When intermetallic NbW2Mo2 in Fmmm, orthorhombic is calculated with MACE-MPA-0 (machine-learned potential), the frequency of the lowest Γ-point optical mode (negative values denote imaginary frequencies) is 68.74 cm⁻¹.
When Li2RuSb2 (lithium ruthenium antimonide) in Cmcm, orthorhombic is calculated with PET-OMAD-S (machine-learned potential), the frequency of the lowest Γ-point optical mode (negative values denote imaginary frequencies) is 19.80 cm⁻¹.
We ran MACE-MPA-0 (machine-learned potential) on intermetallic Ru2Cu3Al5 in C2/m, monoclinic and found that its frequency of the lowest Γ-point optical mode (negative values denote imaginary frequencies) is 63.16 cm⁻¹.
When NbWGe2Si2 in C2/m is calculated with PET-MAD-S 1.6 (machine-learned potential), the frequency of the lowest Γ-point optical mode (negative values denote imaginary frequencies) is 154.2 cm⁻¹.
When Nb6AsP5 in Imm2, orthorhombic is calculated with PET-OMAD-S (machine-learned potential), the frequency of the lowest Γ-point optical mode (negative values denote imaginary frequencies) is 118.3 cm⁻¹.
When BiSbSeTe2 in Cm is calculated with PBE, the frequency of the lowest Γ-point optical mode (negative values denote imaginary frequencies) is 31.97 cm⁻¹.
When HfTi4N5 (hafnium titanium nitride) in I4/m, tetragonal is calculated with PET-OMat-S (machine-learned potential), the frequency of the lowest Γ-point optical mode (negative values denote imaginary frequencies) is 157.1 cm⁻¹.
We ran PET-OMat-S (machine-learned potential) on MgCdZn2S4 in P3m1 and found that its frequency of the lowest Γ-point optical mode (negative values denote imaginary frequencies) is 39.21 cm⁻¹.
We ran MACE-MPA-0 (machine-learned potential) on Sr2HfTiO6 in I4/m and found that its frequency of the lowest Γ-point optical mode (negative values denote imaginary frequencies) is -39.59 cm⁻¹.
We ran PBE on In2GaPAs2 in P3m1, trigonal and found that its frequency of the lowest Γ-point optical mode (negative values denote imaginary frequencies) is 42.78 cm⁻¹.
When YSc3In2N6 in C2/m is calculated with PET-OMat-S (machine-learned potential), the frequency of the lowest Γ-point optical mode (negative values denote imaginary frequencies) is 123.0 cm⁻¹.
When intermetallic NiCuAl3 in P3m1, trigonal is calculated with EAM (force field), the frequency of the lowest Γ-point optical mode (negative values denote imaginary frequencies) is 108.5 cm⁻¹.